First-principles data

Hf8Co2Pt in C2/m by r2SCAN => mean Bader effective charge Q_B of Hf 0.89 e, mean Bader effective charge Q_B of Co -2.23 e, mean Bader effective charge Q_B of Pt -2.66 e
Ag2Br8KSb in P-1, no. 2 by r²SCAN+rVV10 => mean Bader effective charge Q_B of K 0.87 e, mean Bader effective charge Q_B of Ag 0.58 e, mean Bader effective charge Q_B of Sb 1.55 e, mean Bader effective charge Q_B of Br -0.45 e
H3RuTh in Cmcm, no. 63 by r2SCAN => mean Bader effective charge Q_B of Th 2.07 e, mean Bader effective charge Q_B of Ru -0.60 e, mean Bader effective charge Q_B of H -0.49 e
CsBiSeS in R3m by r²SCAN+rVV10 => mean Bader effective charge Q_B of Cs 0.78 e, mean Bader effective charge Q_B of Bi 1.28 e, mean Bader effective charge Q_B of Se -0.97 e, mean Bader effective charge Q_B of S -1.09 e
GeI6MnRb2 in P1, no. 1 by r²SCAN+U+rVV10 => mean Bader effective charge Q_B of Rb 0.85 e, mean Bader effective charge Q_B of Mn 1.14 e, mean Bader effective charge Q_B of Ge 0.75 e, mean Bader effective charge Q_B of I -0.60 e
AgRbTe in P6_3/mmc, no. 194 by r²SCAN+rVV10 => mean Bader effective charge Q_B of Rb 0.77 e, mean Bader effective charge Q_B of Ag 0.00 e, mean Bader effective charge Q_B of Te -0.78 e
FeNi2S4 in Imma, no. 74 by r2SCAN => mean Bader effective charge Q_B of Ni 0.63 e, mean Bader effective charge Q_B of Fe 0.97 e, mean Bader effective charge Q_B of S -0.56 e
BaO3Sr2 in Immm, no. 71 by r2SCAN => mean Bader effective charge Q_B of Ba 1.46 e, mean Bader effective charge Q_B of Sr 1.54 e, mean Bader effective charge Q_B of O -1.51 e
Hf2RhRu in Fm-3m, no. 225 by r2SCAN => mean Bader effective charge Q_B of Hf 1.58 e, mean Bader effective charge Q_B of Ru -1.62 e, mean Bader effective charge Q_B of Rh -1.55 e
Ac2STe2 in Cmc2_1, no. 36 by r²SCAN+rVV10 => mean Bader effective charge Q_B of Ac 1.98 e, mean Bader effective charge Q_B of Te -1.30 e, mean Bader effective charge Q_B of S -1.37 e
C15H13ClNO2PSe in P-1 by r²SCAN+rVV10 => mean Bader effective charge Q_B of Cl -0.30 e
AsBiSc2 in P6_3/mmc, no. 194 by r2SCAN => mean Bader effective charge Q_B of Sc 1.60 e, mean Bader effective charge Q_B of Bi -1.42 e, mean Bader effective charge Q_B of As -1.79 e
C10H9ClN2O in P-1, no. 2 by r²SCAN+rVV10 => mean Bader effective charge Q_B of C 0.22 e, mean Bader effective charge Q_B of H 0.13 e, mean Bader effective charge Q_B of O -1.28 e, mean Bader effective charge Q_B of N -0.89 e, mean Bader effective charge Q_B of Cl -0.27 e
B6O16Pb3Si2 in P-1, no. 2 by r2SCAN => mean Bader effective charge Q_B of Pb 1.53 e, mean Bader effective charge Q_B of Si 3.33 e, mean Bader effective charge Q_B of B 2.44 e, mean Bader effective charge Q_B of O -1.62 e
AsI6KTl2 in R3, no. 146 by r²SCAN+rVV10 => mean Bader effective charge Q_B of K 0.81 e, mean Bader effective charge Q_B of Tl 0.63 e, mean Bader effective charge Q_B of As 0.70 e, mean Bader effective charge Q_B of I -0.46 e
Ba8Bi5As in I-4 by r²SCAN+rVV10 => mean Bader effective charge Q_B of Ba 1.24 e, mean Bader effective charge Q_B of Bi -1.61 e, mean Bader effective charge Q_B of As -1.83 e